Relaxed structures from a DFT study of Cu at the Σ3 (112)[1-10] symmetric tilt grain boundary in fcc Al

They can include metastable forms and reference structures, such as a clean host or a free molecule. Learned potentials proposed many of the starting structures, and made any amorphous part.

A bicrystal and its third vector (Al31Cu), relaxed in r2SCAN:
32
Lattice="2.8246 0 -0.0002 0 6.9189 0.0103 -0.0017 0.0399 26.4834" pbc="T T T"
Al 2.104 4.857 0.632
Al 0.692 2.648 1.667
Al 2.104 0.32 2.219
Al 0.692 4.976 3.135
Al 2.104 2.658 4.035
Al 0.691 0.344 4.76
Al 2.104 4.969 5.597
Al 0.691 2.644 6.444
Al 2.104 0.338 7.259
Al 0.691 4.953 8.056
Al 2.104 2.639 8.869
Al 0.691 0.332 9.754
Al 2.103 4.97 10.491
Al 0.69 2.633 11.262
Al 2.102 0.386 12.346
Al 0.693 4.927 12.885
Al 0.688 2.298 13.929
Cu 2.104 4.322 14.907
Al 0.691 6.614 15.218
Al 2.101 1.981 16.261
Al 0.69 4.325 17.054
Al 2.102 6.624 17.817
Al 0.69 2.028 18.677
Al 2.102 4.348 19.505
Al 0.689 6.657 20.318
Al 2.101 2.038 21.122
Al 0.689 4.34 21.944
Al 2.101 6.646 22.794
Al 0.689 2.022 23.552
Al 2.101 4.333 24.378
Al 0.689 6.605 25.327
Al 2.101 2.028 25.956
